Computed values

| Formula | Case | Theory | Remark | Thermodynamic transition level ε(+1/0) relative to the Ge valence band maximum [eV] | Thermodynamic transition level (+1/0), energy below the conduction band minimum of Ge [eV] | Fermi level above the amorphous Al2O3 VBM at which charge states +1 and 0 have equal formation energy [eV] | Trap level (+1/0) below EC of a-Al2O3 [eV] |
|---|---|---|---|---|---|---|---|
| near-interface H interstitial in Al2O3/Ge(001) | 0.9 Å into the amorphous Al2O3 from interface 1, the upper (001) face of Ge against Al2O3, bonded to 1 O at charge +1, bonded to 1 O at charge -1 | HSE06 | one site in one model; a metastable level; includes a wider rearrangement of the stack; the H stays a proton, with its electrons on the stack's own atoms; this method missed its lab check | 0.54 | 0.12 | 2.82 | 2.62 |